Calculated properties

With PBEsol, we obtain for the Al(Si) defect in ringwoodite (Mg2SiO4) (1 out of 4) a net spin moment of the cell of 0.999 μB and a largest spin moment on one atom of 0.120 μB. With PBE+D3(BJ), we obtain for a 2D sheet of VS2 (space group No. 164) (2 ML) a work function of 5.55 eV.